Relaxed structures from a DFT study of the C vacancy at the 30° Shockley partial in C (Fd-3m)

They can include metastable forms and reference structures, such as a clean host or a free molecule. Learned potentials proposed many of the starting structures, and made any amorphous part.

The defect in the dipole's cell (C575, charge -3, net moment 1 μB), relaxed in r2SCAN:
575
Lattice="13.4648 -12.3769 0.6472 12.7765 12.3769 -0.4994 0 0 10.0687" pbc="T T T"
C 7.855 5.926 -0.176
C 10.812 3.854 -0.056
C 16.622 4.378 -0.074
C 12.255 5.91 -0.053
C 16.61 5.909 -0.086
C 9.327 6.437 -0.11
C 18.055 6.427 -0.13
C 9.338 7.991 -0.095
C 9.402 1.784 -0.022
C 13.776 1.8 0.015
C 10.848 2.311 -0.016
C 15.212 2.318 -0.008
C 15.181 3.858 -0.041
C 12.267 4.369 -0.043
C 13.711 6.421 -0.049
C 13.719 7.961 -0.036
C 10.816 8.492 -0.044
C 15.17 8.47 -0.044
C 10.856 10.036 0.003
C 15.195 10.01 -0.009
C 12.331 10.547 0.031
C 8.116 -0.293 0.134
C 12.397 -0.262 0.087
C 9.507 0.237 0.077
C 13.83 0.256 0.069
C 8.142 -1.856 0.206
C 16.834 -1.787 0.18
C 18.378 -4.356 0.311
C 6.736 -3.945 0.311
C 6.735 -2.458 0.302
C 5.28 -4.433 0.373
C 19.852 -3.819 0.381
C 19.851 -2.247 0.36
C 3.853 -1.86 0.467
C 21.368 -1.763 0.595
C 3.887 -0.281 0.558
C 2.508 0.251 0.621
C 2.63 1.816 0.74
C 25.883 -0.262 0.76
C 21.487 -0.215 0.838
C 24.464 0.265 0.791
C 4.13 2.318 0.804
C 4.161 3.865 0.864
C 21.663 2.377 0.983
C 21.678 3.903 1.004
C 5.644 4.362 0.978
C 7.121 6.452 1.046
C 20.222 1.899 1.11
C 8.607 3.846 1.14
C 18.783 4.416 1.115
C 18.778 5.932 1.11
C 6.027 -0.437 1.201
C 7.183 1.746 1.156
C 8.638 2.297 1.188
C 17.371 2.339 1.21
C 13.002 3.854 1.226
C 17.347 3.877 1.177
C 10.07 4.368 1.179
C 14.449 4.37 1.217
C 10.061 5.916 1.168
C 14.437 5.907 1.206
C 11.526 6.427 1.199
C 15.885 6.421 1.186
C 11.537 7.971 1.215
C 15.889 7.953 1.194
C 13.002 8.48 1.233
C 14.563 -0.256 1.346
C 18.876 -0.207 1.328
C 11.656 0.251 1.336
C 15.985 0.263 1.323
C 11.592 1.796 1.269
C 15.942 1.81 1.258
C 13.035 2.313 1.261
C 13.039 10.023 1.275
C 14.496 10.537 1.278
C 11.747 -10.545 1.378
C 13.205 -10.029 1.382
C 13.238 -8.487 1.427
C 14.701 -7.975 1.446
C 13.231 -3.861 1.443
C 13.197 -2.319 1.411
C 10.287 -1.817 1.419
C 14.637 -1.801 1.405
C 10.226 -0.272 1.362
C 7.347 0.203 1.352
C 20.205 0.429 1.428
C 10.347 -7.965 1.467
C 10.351 -6.432 1.479
C 14.712 -6.43 1.466
C 11.798 -5.916 1.46
C 16.175 -5.917 1.498
C 11.787 -4.378 1.452
C 16.166 -4.369 1.489
C 8.885 -3.885 1.496
C 17.63 -3.845 1.53
C 8.861 -2.347 1.465
C 17.596 -2.298 1.485
C 6.01 -1.91 1.55
C 19.054 -1.746 1.516
C 19.118 -6.447 1.621
C 7.454 -5.939 1.559
C 7.45 -4.42 1.556
C 20.593 -4.358 1.687
C 4.557 -3.917 1.656
C 4.573 -2.394 1.671
C 22.078 -3.862 1.797
C 4.74 0.213 1.793
C 22.108 -2.315 1.852
C 23.613 -1.818 1.916
C 1.79 -0.271 1.86
C 0.375 0.257 1.894
C 23.739 -0.254 2.027
C 22.348 0.274 2.081
C 4.866 1.766 2.059
C 22.384 1.849 2.187
C 6.386 2.249 2.304
C 6.385 3.827 2.287
C 20.957 4.418 2.289
C 7.856 5.923 2.342
C 19.504 2.443 2.362
C 19.499 3.934 2.354
C 7.858 4.358 2.358
C 16.62 4.381 2.445
C 16.61 5.914 2.433
C 9.328 6.435 2.407
C 18.055 6.435 2.389
C 9.339 7.988 2.425
C 18.119 0.283 2.549
C 9.393 1.783 2.498
C 13.774 1.8 2.534
C 18.093 1.845 2.468
C 10.844 2.309 2.504
C 15.21 2.32 2.512
C 10.811 3.853 2.462
C 15.18 3.86 2.477
C 12.266 4.368 2.475
C 12.255 5.91 2.464
C 13.712 6.422 2.469
C 13.721 7.963 2.482
C 10.816 8.49 2.474
C 15.176 8.473 2.473
C 10.855 10.033 2.522
C 15.208 10.014 2.507
C 12.33 10.546 2.548
C 13.916 -10.551 2.626
C 12.399 -0.261 2.606
C 16.721 -0.242 2.601
C 9.468 0.24 2.609
C 13.826 0.256 2.589
C 11.046 -10.02 2.665
C 15.387 -10.035 2.653
C 11.068 -8.48 2.704
C 15.424 -8.492 2.705
C 12.519 -7.969 2.697
C 12.527 -6.429 2.713
C 13.981 -5.915 2.719
C 9.616 -4.39 2.742
C 13.969 -4.373 2.712
C 11.055 -3.867 2.711
C 15.423 -3.857 2.725
C 11.024 -2.327 2.68
C 15.386 -2.314 2.688
C 8.119 -1.836 2.728
C 12.457 -1.806 2.658
C 16.832 -1.787 2.697
C 8.025 -0.301 2.663
C 16.899 -7.986 2.755
C 8.182 -6.442 2.793
C 16.911 -6.434 2.775
C 9.626 -5.922 2.751
C 18.382 -5.92 2.843
C 18.381 -4.357 2.828
C 6.716 -3.901 2.833
C 6.702 -2.355 2.824
C 5.276 -4.419 2.892
C 19.857 -3.826 2.897
C 19.857 -2.256 2.88
C 3.888 -1.86 2.982
C 21.399 -1.776 3.107
C 3.993 -0.301 3.063
C 2.557 0.246 3.12
C 20.263 0.428 3.217
C 25.88 -0.263 3.279
C 21.59 -0.223 3.31
C 24.465 0.263 3.311
C 2.642 1.811 3.252
C 4.135 2.311 3.316
C 4.165 3.863 3.378
C 20.251 1.903 3.545
C 21.678 2.387 3.487
C 21.685 3.908 3.517
C 5.645 4.361 3.494
C 18.784 4.418 3.635
C 18.779 5.933 3.628
C 7.121 6.452 3.564
C 7.161 1.739 3.683
C 8.631 2.291 3.708
C 17.374 2.338 3.733
C 8.603 3.843 3.659
C 13.002 3.855 3.744
C 17.349 3.876 3.696
C 10.068 4.366 3.697
C 14.449 4.37 3.735
C 10.06 5.915 3.686
C 14.437 5.907 3.724
C 11.526 6.426 3.717
C 15.884 6.42 3.705
C 11.538 7.97 3.733
C 15.887 7.951 3.714
C 13.003 8.48 3.75
C 18.963 -0.201 3.789
C 11.659 0.251 3.847
C 15.994 0.263 3.841
C 11.594 1.796 3.786
C 15.945 1.81 3.777
C 13.036 2.313 3.779
C 13.04 10.023 3.789
C 14.499 10.537 3.79
C 11.751 -10.545 3.897
C 13.207 -10.028 3.901
C 13.239 -8.485 3.945
C 13.198 -2.318 3.929
C 10.288 -1.816 3.932
C 14.638 -1.8 3.923
C 10.233 -0.271 3.871
C 14.568 -0.256 3.863
C 7.271 0.202 3.937
C 10.351 -7.962 3.983
C 14.701 -7.973 3.963
C 10.354 -6.43 3.996
C 14.713 -6.429 3.983
C 11.8 -5.915 3.977
C 16.177 -5.915 4.015
C 11.787 -4.377 3.97
C 16.169 -4.366 4.006
C 8.886 -3.885 4.007
C 13.232 -3.86 3.961
C 17.635 -3.84 4.046
C 8.863 -2.347 3.977
C 17.606 -2.287 3.999
C 19.079 -1.737 4.03
C 19.118 -6.447 4.138
C 7.455 -5.939 4.068
C 7.45 -4.42 4.063
C 20.595 -4.357 4.207
C 4.553 -3.92 4.18
C 4.563 -2.401 4.208
C 5.984 -1.907 4.161
C 22.079 -3.863 4.317
C 22.111 -2.315 4.377
C 23.611 -1.816 4.436
C 1.801 -0.271 4.365
C 4.661 0.219 4.377
C 0.384 0.257 4.399
C 5.971 -0.434 4.525
C 23.724 -0.252 4.549
C 22.308 0.277 4.597
C 4.844 1.776 4.588
C 22.369 1.841 4.704
C 6.378 2.261 4.824
C 6.381 3.831 4.806
C 20.96 4.41 4.805
C 19.535 2.377 4.869
C 19.513 3.901 4.86
C 7.857 4.361 4.876
C 7.855 5.926 4.86
C 9.328 6.436 4.925
C 18.055 6.428 4.908
C 9.339 7.988 4.944
C 9.402 1.784 5.013
C 18.121 1.829 4.981
C 10.848 2.311 5.02
C 15.215 2.318 5.031
C 10.812 3.854 4.98
C 15.182 3.858 4.995
C 12.267 4.369 4.992
C 16.623 4.377 4.963
C 12.255 5.911 4.982
C 16.611 5.91 4.951
C 13.711 6.422 4.987
C 13.718 7.962 5
C 10.817 8.491 4.992
C 15.17 8.47 4.991
C 10.858 10.035 5.04
C 15.194 10.01 5.027
C 13.919 -10.551 5.141
C 12.399 -0.262 5.124
C 16.757 -0.238 5.102
C 9.507 0.238 5.113
C 13.832 0.256 5.107
C 18.195 0.286 5.06
C 13.777 1.799 5.052
C 12.333 10.547 5.063
C 11.04 -10.025 5.182
C 15.39 -10.036 5.168
C 11.066 -8.483 5.222
C 15.425 -8.492 5.22
C 12.518 -7.97 5.214
C 12.527 -6.429 5.231
C 13.982 -5.914 5.236
C 13.972 -4.372 5.229
C 11.054 -3.866 5.228
C 15.426 -3.854 5.242
C 11.023 -2.326 5.197
C 15.392 -2.31 5.203
C 8.142 -1.855 5.241
C 12.458 -1.805 5.176
C 16.842 -1.781 5.21
C 8.116 -0.293 5.17
C 16.9 -7.987 5.271
C 8.181 -6.442 5.31
C 16.912 -6.433 5.292
C 9.625 -5.922 5.268
C 9.614 -4.389 5.26
C 18.382 -4.353 5.345
C 6.736 -3.945 5.347
C 6.735 -2.457 5.338
C 18.383 -5.918 5.359
C 5.28 -4.432 5.409
C 19.857 -3.818 5.415
C 19.862 -2.243 5.399
C 3.852 -1.86 5.502
C 21.392 -1.767 5.63
C 3.886 -0.281 5.594
C 2.507 0.251 5.656
C 25.89 -0.261 5.789
C 21.546 -0.222 5.839
C 24.477 0.264 5.822
C 2.63 1.816 5.775
C 4.13 2.319 5.838
C 4.161 3.866 5.899
C 20.259 0.403 6.033
C 21.672 2.368 6.013
C 21.681 3.895 6.035
C 5.643 4.364 6.013
C 20.254 1.855 6.098
C 18.792 4.399 6.148
C 18.783 5.922 6.144
C 7.12 6.457 6.081
C 6.026 -0.437 6.237
C 7.183 1.747 6.19
C 8.638 2.297 6.223
C 8.606 3.847 6.175
C 17.357 3.867 6.211
C 10.069 4.369 6.215
C 10.06 5.918 6.204
C 14.438 5.907 6.241
C 11.525 6.428 6.235
C 15.886 6.419 6.221
C 15.889 7.952 6.229
C 11.594 1.795 6.304
C 15.959 1.806 6.293
C 13.038 2.313 6.297
C 17.391 2.328 6.25
C 13.003 3.854 6.262
C 14.451 4.369 6.252
C 11.536 7.973 6.252
C 13 8.482 6.269
C 13.035 10.025 6.311
C 14.493 10.537 6.313
C 11.75 -10.545 6.414
C 13.206 -10.029 6.418
C 13.202 -2.317 6.445
C 14.646 -1.798 6.439
C 10.227 -0.272 6.397
C 14.586 -0.255 6.378
C 18.985 -0.205 6.357
C 7.346 0.203 6.387
C 11.658 0.251 6.372
C 16.022 0.265 6.355
C 13.239 -8.486 6.462
C 10.347 -7.967 6.501
C 14.701 -7.974 6.48
C 10.352 -6.433 6.513
C 14.713 -6.429 6.5
C 11.799 -5.916 6.494
C 16.177 -5.915 6.532
C 11.788 -4.377 6.486
C 16.171 -4.365 6.523
C 8.886 -3.886 6.531
C 13.235 -3.859 6.477
C 8.861 -2.347 6.5
C 17.608 -2.286 6.514
C 10.287 -1.817 6.454
C 7.456 -5.943 6.594
C 7.45 -4.422 6.59
C 17.634 -3.838 6.563
C 6.009 -1.911 6.585
C 19.075 -1.737 6.557
C 19.117 -6.445 6.656
C 20.592 -4.348 6.725
C 4.558 -3.918 6.692
C 4.573 -2.394 6.706
C 22.077 -3.854 6.834
C 4.739 0.213 6.828
C 22.112 -2.307 6.893
C 1.786 -0.27 6.896
C 0.369 0.258 6.931
C 23.615 -1.808 6.951
C 23.749 -0.248 7.054
C 22.339 0.267 7.12
C 4.865 1.767 7.093
C 22.372 1.834 7.224
C 6.385 2.25 7.338
C 6.384 3.828 7.321
C 20.959 4.404 7.323
C 19.535 2.368 7.414
C 19.512 3.896 7.384
C 7.857 4.361 7.392
C 7.854 5.927 7.376
C 9.326 6.44 7.443
C 18.058 6.426 7.423
C 9.393 1.783 7.532
C 18.126 1.825 7.508
C 10.845 2.309 7.538
C 15.219 2.317 7.545
C 10.811 3.853 7.497
C 15.185 3.857 7.51
C 12.267 4.368 7.509
C 16.627 4.375 7.479
C 12.255 5.911 7.499
C 16.613 5.909 7.467
C 13.712 6.422 7.503
C 9.336 7.995 7.461
C 13.72 7.964 7.516
C 10.813 8.495 7.511
C 15.175 8.473 7.507
C 15.206 10.015 7.541
C 12.406 -0.261 7.639
C 16.777 -0.239 7.634
C 9.468 0.24 7.643
C 13.84 0.256 7.621
C 18.233 0.284 7.63
C 13.781 1.799 7.567
C 10.849 10.04 7.56
C 12.324 10.549 7.586
C 13.913 -10.551 7.663
C 11.036 -10.023 7.702
C 15.385 -10.035 7.688
C 11.066 -8.483 7.739
C 15.423 -8.492 7.739
C 12.517 -7.969 7.731
C 12.527 -6.429 7.748
C 13.972 -4.372 7.746
C 11.056 -3.868 7.745
C 11.026 -2.327 7.714
C 15.396 -2.31 7.721
C 12.461 -1.806 7.692
C 16.849 -1.782 7.731
C 8.025 -0.302 7.697
C 16.898 -7.986 7.79
C 8.182 -6.45 7.827
C 16.91 -6.434 7.81
C 9.626 -5.925 7.785
C 13.981 -5.914 7.753
C 9.617 -4.392 7.776
C 15.427 -3.854 7.759
C 8.119 -1.837 7.763
C 18.38 -5.918 7.877
C 5.277 -4.424 7.926
C 18.379 -4.354 7.863
C 6.717 -3.903 7.867
C 19.847 -3.808 7.932
C 6.702 -2.357 7.858
C 19.836 -2.232 7.903
C 3.887 -1.86 8.016
C 21.413 -1.714 8.142
C 3.991 -0.301 8.098
C 2.553 0.246 8.156
C 21.66 -0.26 8.301
C 25.869 -0.261 8.322
C 2.64 1.811 8.287
C 24.448 0.266 8.351
C 4.135 2.311 8.351
C 4.164 3.863 8.412
C 21.648 2.363 8.53
C 5.644 4.362 8.528
C 20.233 1.934 8.633
C 21.683 3.899 8.552
C 7.119 6.457 8.597
C 7.161 1.739 8.717
C 8.631 2.291 8.742
C 8.602 3.844 8.692
C 17.354 3.868 8.73
C 10.068 4.367 8.731
C 18.791 4.396 8.669
C 10.059 5.917 8.719
C 18.783 5.92 8.662
C 15.885 6.418 8.737
C 15.888 7.95 8.747
C 11.595 1.796 8.818
C 15.953 1.807 8.81
C 13.038 2.313 8.812
C 17.385 2.329 8.765
C 13.003 3.854 8.777
C 14.45 4.368 8.768
C 14.437 5.906 8.757
C 11.525 6.427 8.751
C 11.536 7.972 8.767
C 13.002 8.481 8.784
C 13.038 10.024 8.824
C 14.497 10.537 8.826
C 11.742 -10.546 8.934
C 13.201 -10.029 8.937
C 10.234 -0.271 8.904
C 14.58 -0.256 8.894
C 18.886 -0.203 8.924
C 11.661 0.251 8.879
C 16.013 0.264 8.874
C 13.236 -8.487 8.98
C 10.348 -7.964 9.018
C 14.699 -7.974 8.998
C 10.353 -6.432 9.03
C 14.711 -6.43 9.017
C 11.799 -5.915 9.012
C 16.174 -5.917 9.049
C 11.788 -4.377 9.004
C 16.168 -4.37 9.041
C 8.886 -3.887 9.041
C 13.234 -3.859 8.995
C 8.863 -2.348 9.01
C 13.201 -2.318 8.962
C 17.605 -2.295 9.042
C 10.289 -1.817 8.965
C 14.644 -1.799 8.956
C 7.271 0.201 8.971
C 7.456 -5.945 9.102
C 7.451 -4.423 9.096
C 17.629 -3.844 9.083
C 19.072 -1.702 9.065
C 19.117 -6.446 9.171
C 20.589 -4.348 9.238
C 4.553 -3.922 9.213
C 4.563 -2.402 9.242
C 5.984 -1.907 9.195
C 22.069 -3.85 9.351
C 22.095 -2.294 9.403
C 1.797 -0.271 9.402
C 4.66 0.219 9.411
C 0.377 0.258 9.437
C 23.599 -1.806 9.478
C 5.971 -0.434 9.558
C 23.688 -0.25 9.603
C 22.223 0.28 9.606
C 4.844 1.776 9.622
C 22.348 1.839 9.737
C 6.381 3.831 9.839
C 20.956 4.408 9.841
C 6.378 2.261 9.858
C 19.53 2.35 9.911
C 19.51 3.896 9.913
C 7.857 4.361 9.909
C 18.107 1.825 10.024
C 18.162 0.279 10.104
C 13.916 -10.551 10.175
C 11.028 -10.027 10.218
C 15.388 -10.037 10.202
C 12.515 -7.971 10.249
C 11.022 -2.326 10.231
C 15.388 -2.314 10.24
C 12.457 -1.806 10.209
C 16.732 -0.241 10.163
C 11.062 -8.485 10.256
C 15.424 -8.493 10.254
C 16.899 -7.988 10.306
C 8.179 -6.444 10.345
C 12.525 -6.43 10.265
C 16.91 -6.435 10.326
C 9.624 -5.923 10.302
C 13.98 -5.916 10.27
C 9.614 -4.39 10.294
C 13.97 -4.374 10.263
C 11.053 -3.867 10.262
C 15.423 -3.857 10.277
C 18.381 -5.92 10.394
